First-principles data

aqueous [Ag(H2O)5]⁺, trigonal bipyramidal, singlet | B3LYP-D4/C-PCM with 12 explicit outer waters | average silver–water bond length: 2.504 Å | no. of H-bonds donated to outer H₂O: 10 | n_HB accepted from outer-shell waters: 5